Computed values

Task: estimate the SevenNet-0+D3(BJ) (machine-learned potential) result for the point defect P_In[0] in NaSrIn₃P₄ (space group P4̄3m, no. 215) (vs. pure elements, 36 atoms/cell).
Answer: formation energy 0.78 eV